Task: estimate the HSE06 ΔSCF on r2SCAN+rVV10 geometries result for an N atom (bonded to 2 C and Zr, and to Zr of the surface; one of 3 alike) of intact adsorbed ZrCp(NMe2)3 on bare monoclinic ZrO2(-111) (coverage 0.75 per nm²) (remark: not checked against measurements).
Answer: N 1s core-level binding-energy shift relative to N bonded to 2 C and Zr in gaseous ZrCp(NMe2)3, averaged over 3 such atoms 0.56 eV

Q: What does r2SCAN ΔSCF on HSE06 geometries give for an N atom (bonded to 2 Al at 1.76 to 1.83 Å and 1 Ga at 1.89 Å; 2.8 Å from the defect's centre; 1.2 Å into the Al0.25Ga0.75N from the interface at the N face (000-1) of Al0.25Ga0.75N) at an N vacancy (charge +3; 3.3 Å into the Al0.25Ga0.75N from the interface at the N face (000-1) of Al0.25Ga0.75N) in a stack of Si3N4 on the polar faces of Al0.25Ga0.75N (remark: atoms' shifts narrowly missed their lab check; one small model of the interface; not converged with the cell's size)?
A: The defect-induced shift in the N 1s binding energy of the same atom is -0.65 eV.

Task: estimate the r2SCAN ΔSCF result for the Zr-N pair (ZrSc–NO) in cubic Sc2O3 (Ia-3) (charge -2, on the Sc site with 6 O at 2.08 to 2.16 Å, atom: N with 3 Sc at 2.07 to 2.10 Å and 1 Zr at 2.10 Å, part of the defect) (remark: such values missed their lab check).
Answer: N 1s XPS chemical shift vs. N on the O site (q = -1) 0.07 eV, N 1s BE shift due to initial-state effects, relative to the N-on-O defect at q = -1 0.11 eV and final-state contribution to the N 1s core-level shift relative to N on the O site in charge state -1 -0.04 eV

Task: estimate the PBEsol ΔSCF on r2SCAN+rVV10 geometries result for an N atom (in H6NSi3; bonded to 3 Si) of reacted trisilylamine (split into H6NSi3 (on N and Si) and 3 × H (on Si)) on clean (0001) surface of β-Si3N4 (coverage 0.67 per nm²) (remark: not checked against measurements; the surface is metastable, as it has a lower form; other products may be lower).
Answer: shift in N 1s core ionisation energy relative to nitrogen attached to 3 Si in SiH3(NSi2H6) gas 0.16 eV

Q: What does r2SCAN ΔSCF on r2SCAN+rVV10 geometries give for an N atom (bonded to 2 C and Zr; accepting an H bond from O; one of 4 alike) of intact adsorbed Zr(NMe2)4 on 4H-SiC(0001) surface with one OH bonded to each topmost Si atom (coverage 1.02 per nm²) (remark: not checked against measurements; an idealized termination; at best metastable, as a reacted form is lower)?
A: The nitrogen 1s binding energy minus that of nitrogen bonded to 2 carbon atoms and one zirconium atom in gaseous Zr(NMe2)4 is -0.21 eV, the ΔE_B(N 1s), initial-state part (vs. N bound to 2 C and Zr in gas-phase Zr(NMe2)4) is 0.75 eV and the final-state effect in the N 1s core-level binding energy shift with respect to N coordinated to 2 C and Zr in gas-phase TDMAZ is -0.96 eV.

Q: What does PBEsol ΔSCF on HSE06 geometries give for an N atom (bonded to 3 Si at 1.68 to 1.77 Å; bonded to the added Si; 6.5 Å into the amorphous Si3N4 from the other interface) at interstitial Si (charge 0; 6.6 Å into the amorphous Si3N4 from the interface) in a stack of SiO2/Si3N4 interface (remark: atoms' shifts narrowly missed their lab check; one small model of the interface; includes a wider rearrangement of the stack; a bond of the stack has broken; not converged with the cell's size)?
A: The core-level shift (CLS) of N 1s from its mean binding energy inside the pristine (defect-free) amorphous Si3N4 is -0.58 eV and the initial-state contribution to the N 1s core-level shift relative to the mean line position inside defect-free amorphous Si3N4 is -0.63 eV.

Task: estimate the r2SCAN ΔSCF on r2SCAN+rVV10 geometries result for an N atom (in C6H18N3Si; bonded to 2 C and Si, and to Pd of the surface; one of 2 alike) of reacted SiH(NMe2)3 (split into C6H18N3Si (on Pd) and H (on Pd)) on bare Pd(111) slab (coverage 0.95 per nm²) (remark: not checked against measurements; other products may be lower).
Answer: E_B(N 1s) + Φ(adsorbate-free surface) − E_B(N 1s, N bonded to 2 C and Si in gas-phase SiH(NMe2)3) 0.15 eV, initial-state part of the N 1s shift (relative to N bonded to 2 C and Si in gaseous SiH(NMe2)3, after adding the adsorbate-free surface's work function) 3.12 eV and final-state (screening) part of the N 1s shift (relative to N bonded to 2 C and Si in gaseous SiH(NMe2)3, after adding the adsorbate-free surface's work function) -2.97 eV

Q: What does r2SCAN ΔSCF on r2SCAN+rVV10 geometries give for an N atom (in a molecule with no bond to the surface; bonded to C and N; accepting an H bond from O) of intact adsorbed 1,2,4-triazole on silylated SiO2 (α-cristobalite, (101) face) with 2.4 –OSi(CH₃)₃ and 2.4 residual OH per nm² (coverage 0.61 per nm²) (remark: not checked against measurements; one of several forms of this termination)?
A: The core-level N 1s binding-energy shift (relative to N bonded to C and N in gaseous triazole) is -0.89 eV, the initial-state part of the N 1s shift (relative to N bonded to C and N in gaseous triazole) is 0.24 eV and the final-state (screening) part of the N 1s shift (relative to N bonded to C and N in gaseous triazole) is -1.13 eV.

Task: estimate the PBEsol ΔSCF on r2SCAN+rVV10 geometries result for an N atom (in C4H12NSi; bonded to 2 C and Si, and to Ta of the surface) of reacted SiMe2(NMe2)2 (split into C4H12NSi (on Ta), C2H5N (on Ta) and H (on Ta)) on bare Ta(110) (coverage 0.81 per nm²) (remark: not checked against measurements; other products may be lower).
Answer: work-function-corrected N 1s BE shift (adsorbate-free surface Φ added) relative to N bonded to 2 C and Si in gas-phase Me2Si(NMe2)2 0.30 eV

Q: What does HSE06 ΔSCF on r2SCAN geometries give for the N-B pair (NB–BN) in h-BN (at the measured lattice, charge 0, atom: N with 2 B at 1.34 to 1.47 Å and 1 N at 1.43 Å, part of the defect) (remark: such values missed their lab check)?
A: The N 1s core-level shift relative to the perfect crystal is 1.07 eV.

Task: estimate the PBEsol ΔSCF on r2SCAN+rVV10 geometries result for an N atom (bonded to 2 C and Hf) of intact adsorbed HfCp(NMe2)3 on bare amorphous InGaZnO4 (coverage 0.86 per nm²) (remark: not checked against measurements; one small patch, and a learned potential made the glass).
Answer: N 1s binding-energy shift relative to gas-phase HfCp(NMe2)3 (N bonded to 2 C and Hf), averaged over 3 atoms of this kind 0.33 eV

Q: What does PBEsol ΔSCF on r2SCAN+rVV10 geometries give for an N atom (bonded to 2 C and Hf, and to Al of the surface) of intact adsorbed HfCp(NMe2)3 on bare Al(111) (coverage 0.91 per nm²) (remark: not checked against measurements; the hole is probably overscreened in this small cell)?
A: The core-level N 1s binding-energy shift (relative to N bonded to 2 C and Hf in gaseous HfCp(NMe2)3, a mean over 3 such atoms, after adding the adsorbate-free surface's work function) is 0.49 eV.

Task: estimate the r2SCAN ΔSCF result for an N atom (bonded to 5 Ti at 1.96 to 2.11 Å; 2.2 Å from the defect's centre; 1.1 Å into the electrode from the electrode's outer plane that the polarization points towards) at a Ti vacancy (2.3 Å into the electrode from the electrode's outer plane that the polarization points towards) in a stack of orthorhombic Hf0.5Zr0.5O2 sandwiched between two TiN(111) electrodes with 5.6 extra O/nm² (remark: atoms' shifts narrowly missed their lab check; one small model of the interface; the oxide has a head-to-head domain wall).
Answer: defect-induced shift in the N 1s binding energy of the same atom -0.62 eV

Q: What does HSE06 ΔSCF on r2SCAN+rVV10 geometries give for an N atom (in C8H24N4Ta; bonded to 2 C and Ta; one of 4 alike) of the adsorbed product of the step O-H* + Ta(NMe2)5 → O-Ta(NMe2)4* + HNMe2 on hydroxylated anatase TiO2(001) at a terminal OH coverage of 4.7 nm⁻² (coverage 0.78 per nm²) (remark: not checked against measurements; the real surface's full reconstruction is left out; the product may have lower forms)?
A: The N 1s core-level shift referenced to N with 2 C neighbours and one Ta neighbour in Ta(NMe2)5 vapour, averaged over 5 such atoms is 0.77 eV.

Task: estimate the PBEsol ΔSCF on r2SCAN geometries result for the P-N pair (PGe–NO) in α-quartz GeO2 (P3_121) (charge 0, atom: N with 1 P at 1.54 Å and 1 Ge at 1.76 Å, part of the defect) (remark: such values missed their lab check).
Answer: N 1s XPS chemical shift vs. N on the O site (q = -1) 1.28 eV

Task: estimate the RPBE ΔSCF on r2SCAN+rVV10 geometries result for an N atom (in C3H11AlN; bonded to 3 C and Al) of reacted AlH3(NMe3) (split into C3H11AlN (on Mo) and H (on Mo)) on bare Mo(110) slab (coverage 0.89 per nm²) (remark: not checked against measurements; other products may be lower; the hole is probably overscreened in this small cell).
Answer: core-level N 1s binding-energy shift (relative to N bonded to 3 C and Al in gaseous AlH3(NMe3), after adding the adsorbate-free surface's work function) 0.03 eV

Task: estimate the RPBE ΔSCF on r2SCAN+rVV10 geometries result for an N atom (bonded to 2 C) of intact adsorbed 1,2,4-triazole on bare Co(0001) slab (coverage 1.19 per nm²) (remark: not checked against measurements; a charge-transfer final state, so the main line may lie higher).
Answer: core-level N 1s binding-energy shift (relative to N bonded to 2 C in gaseous triazole, after adding the adsorbate-free surface's work function) -1.07 eV

Q: What does HSE06 ΔSCF give for an N atom (bonded to 4 Si at 1.85 to 2.07 Å; 3.2 Å from the defect's centre; 5.5 Å into the amorphous Si3N4 from the interface at the N face (000-1) of GaN) at an N vacancy (charge +3; 3.7 Å into the amorphous Si3N4 from the interface at the Ga face (0001) of GaN) in a stack of Si3N4 on polar GaN surfaces (remark: atoms' shifts narrowly missed their lab check; one small model of the interface; includes a wider rearrangement of the stack; a bond of the stack has broken; a lower structure may be missing; includes this model's interface dipole)?
A: The N 1s BE shift (reference: mean line position inside defect-free GaN) is 2.37 eV.

Q: What does PBEsol ΔSCF on r2SCAN geometries give for the In-F pair (InGa–FN) in GaN (charge 0, atom: N with 3 Ga at 1.90 to 1.92 Å and 1 In at 2.18 Å, 2.2 Å from the defect) (remark: such values missed their lab check)?
A: The N 1s core-level shift relative to the perfect crystal is -0.53 eV.

Task: estimate the r2SCAN ΔSCF on r2SCAN+rVV10 geometries result for an N atom (in C4H10N; bonded to H and C, and to Ti of the surface) of the adsorbed product of the step SiH2(NHtBu)2 → SiH2(NHtBu)* + NHtBu* on clean TiN(100) surface (coverage 0.86 per nm²) (remark: not checked against measurements; the program warned about the relaxation's electronic state; the product may have lower forms; the hole is probably overscreened in this small cell).
Answer: core-level N 1s binding-energy shift (relative to N bonded to H, C and Si in gaseous SiH2(NHtBu)2, after adding the adsorbate-free surface's work function) -3.15 eV and final-state (screening) part of the N 1s shift (relative to N bonded to H, C and Si in gaseous SiH2(NHtBu)2, after adding the adsorbate-free surface's work function) -2.56 eV

Task: estimate the r2SCAN ΔSCF on HSE06 geometries result for an N atom (bonded to 3 Ga at 1.84 Å; 2.1 Å from the defect's centre; 6.1 Å into the GaN from the interface at the N face (000-1) of GaN) at a Ga vacancy (charge -3; 6.1 Å into the GaN from the interface at the Ga face (0001) of GaN) in a stack of Al2O3 on GaN(0001) (remark: atoms' shifts narrowly missed their lab check; one small model of the interface; the glass has partly ordered).
Answer: N 1s BE shift (reference: mean line position inside defect-free GaN) -2.51 eV

Task: estimate the r2SCAN ΔSCF on r2SCAN+rVV10 geometries result for an N atom (bonded to C and W; accepting an H bond from O) of intact adsorbed W(NtBu)2(NMe2)2 on amorphous Al2O3 surface at a coverage of 7.2 OH per nm² (coverage 0.45 per nm²) (remark: not checked against measurements; one small patch, and a learned potential made the glass; the surface is metastable, as it has a lower form; at best metastable, as a reacted form is lower).
Answer: core-level N 1s binding-energy shift (relative to N bonded to C and W in gaseous W(NtBu)2(NMe2)2) 0.23 eV, initial-state part of the N 1s shift (relative to N bonded to C and W in gaseous W(NtBu)2(NMe2)2) 0.89 eV and final-state (screening) part of the N 1s shift (relative to N bonded to C and W in gaseous W(NtBu)2(NMe2)2) -0.66 eV

Q: What does HSE06 ΔSCF on r2SCAN+rVV10 geometries give for an N atom (bonded to 2 H and C, and to Ga of the surface) of intact adsorbed aniline on clean In0.5Ga0.5As(110) surface (coverage 0.69 per nm²) (remark: not checked against measurements; the alloy is an ordered stand-in)?
A: The ΔE_B(N 1s) relative to N bound to 2 H and C in aniline vapor is 0.04 eV.

Q: What does PBEsol ΔSCF on r2SCAN+rVV10 geometries give for an N atom (bonded to 2 C and Hf) of intact adsorbed HfCp(NMe2)3 on amorphous HfO2 with 6.7 F atoms/nm² (coverage 0.84 per nm²) (remark: not checked against measurements; one small patch, and a learned potential made the glass; the surface is metastable, as it has a lower form)?
A: The N 1s binding-energy shift relative to gas-phase HfCp(NMe2)3 (N bonded to 2 C and Hf), averaged over 3 atoms of this kind is 0.75 eV.

Task: estimate the HSE06 ΔSCF on r2SCAN+rVV10 geometries result for an N atom (in C2H8NOSn; bonded to H, 2 C and Sn; donating an H bond to O) of the adsorbed product of the step (O)2Sn(NMe2)2* + H2O → (O)2Sn(NMe2)(OH)* + HNMe2 (earlier: Sn(NMe2)4 binds at O-H and loses NMe2 as HNMe2, then the grafted group loses NMe2 as HNMe2 to another O-H) on hydroxylated rutile SnO2(110) with terminal OH groups at 4.7 per nm² and bridging OH groups at 4.7 per nm² (coverage 0.78 per nm²) (remark: not checked against measurements; one NMe2 had taken a further hydrogen beforehand, which the equation doesn't show; the product may have lower forms).
Answer: N 1s XPS peak shift in binding energy, referenced to the N site bonded to 2 C and Sn in the gas-phase TDMASn precursor 2.28 eV

Q: What does HSE06 ΔSCF give for an N atom (bonded to 1 H at 1.03 Å and 3 Si at 1.84 to 1.90 Å; bonded to the added H; 0.8 Å into the 4H-SiC from the interface) at interstitial H (charge +1; 0.1 Å into the amorphous SiO2 from the interface) in a stack of nitrided SiO2 on 4H-SiC(11-20) (remark: atoms' shifts narrowly missed their lab check; one small model of the interface)?
A: The defect-induced shift in the N 1s binding energy of the same atom is 2.86 eV.

Q: What does PBEsol ΔSCF on HSE06 geometries give for an N atom (bonded to 4 Ga at 1.98 to 2.15 Å and 1 Al at 2.21 Å; 4.9 Å from the defect's centre; 1.4 Å into the GaN from the interface at the Ga face (0001) of GaN) at an N vacancy (charge +3; 3.5 Å into the Al0.25Ga0.75N from the interface at the Ga face (0001) of GaN) in a stack of pseudomorphic Al0.25Ga0.75N on GaN(0001) (remark: atoms' shifts narrowly missed their lab check; one small model of the interface; the alloy is an ordered stand-in)?
A: The N 1s BE shift (reference: mean line position inside defect-free GaN) is 1.14 eV, the N 1s ΔBE (initial-state part, ref. mean BE inside GaN without the defect) is 1.27 eV and the core-hole relaxation part of the N 1s chemical shift with respect to the mean line inside the defect-free GaN is -0.13 eV.

Task: estimate the PBEsol ΔSCF on r2SCAN+rVV10 geometries result for an N atom (in a molecule with no bond to the surface; bonded to 2 H and C; accepting an H bond from O, donating an H bond to O) of intact adsorbed BuNH2 on Si(100)-(2×1) slab with one OH at the same end of every dimer in a row and one H at the opposite end (coverage 0.85 per nm²) (remark: not checked against measurements; the surface is metastable, as it has a lower form).
Answer: core-level N 1s binding-energy shift (relative to N bonded to 2 H and C in gaseous BuNH2) -1.17 eV

Q: What does r2SCAN ΔSCF on HSE06 geometries give for an N atom (bonded to 1 Si at 1.85 Å and 3 Ga at 1.94 to 2.00 Å; bonded to the added Si; 1.4 Å into the GaN from the interface at the Ga face (0001) of GaN) at a Ga dangling bond (backed by three N) with Si in place of the Ga (charge 0; 0.6 Å into the GaN from the interface at the Ga face (0001) of GaN) in a stack of SiO2 on the polar faces of GaN (remark: atoms' shifts narrowly missed their lab check; one small model of the interface)?
A: The N 1s BE shift (reference: mean line position inside defect-free GaN) is -0.25 eV.

Task: estimate the PBEsol ΔSCF on r2SCAN+rVV10 geometries result for an N atom (bonded to 2 C and Ti; N-C 1.45 Å, N-Ti 1.94 Å) of intact adsorbed Ti(NMe2)4 on bare Cu(111) slab (coverage 0.67 per nm²) (remark: not checked against measurements; the hole is probably overscreened in this small cell; a charge-transfer final state, so the main line may lie higher).
Answer: N 1s BE shift vs. N bonded to 2 C and Ti in Ti(NMe2)4(g) (adsorbate-free surface WF added) 0.20 eV

Task: estimate the RPBE ΔSCF on r2SCAN+rVV10 geometries result for an N atom (bonded to 2 C and Sn; N-C 1.45 Å, N-Sn 2.07 Å) of intact adsorbed Sn(NMe2)4 on structurally distorted (100)-oriented cubic TaN with a bare surface (coverage 0.65 per nm²) (remark: not checked against measurements; the thin slab distorts; the surface is metastable, as it has a lower form; the slab is probably too thin, so it may be 0.4 eV off; at best metastable, as a reacted form is lower; the hole is probably overscreened in this small cell; a charge-transfer final state, so the main line may lie higher).
Answer: N 1s BE shift vs. N bonded to 2 C and Sn in Sn(NMe2)4(g) (WF of adsorbate-free surface added) -1.36 eV

Task: estimate the HSE06 ΔSCF on r2SCAN+rVV10 geometries result for an N atom (in C4H12NSi; bonded to 2 C and Si) of reacted SiMe3(NMe2) (split into C4H12NSi (on C) and CH3 (on C)) on bare diamond(100), with symmetric dimers (2×1) (coverage 0.99 per nm²) (remark: not checked against measurements; other products may be lower).
Answer: N 1s core-level shift (CLS) from the N site with 2 C and one Si as nearest neighbors in an isolated DMATMS molecule 0.27 eV